Computed values

At the r2SCAN+rVV10//rev-vdW-DF2 level, the reaction SiH3SiH2* → SiH3* + SiH2* on Mo(321) (remark: the same calculation in rev-vdW-DF2 missed its lab check; an adsorbate has partly split; the barrier may be far too high, as the path may not begin at the reactant's lowest pose) shows a transition-state energy relative to the adsorbed reactant of 0.85 eV. According to r2SCAN+rVV10//rev-vdW-DF2, CH₃C(CH)C(CH)CH₃(ads) → CH₃C(C)C(CH)CH₃(ads) + H(ads) on the Ru(101̄1) surface (remark: the same calculation in rev-vdW-DF2 missed its lab check) has a transition-state energy relative to the adsorbed reactant of 0.30 eV.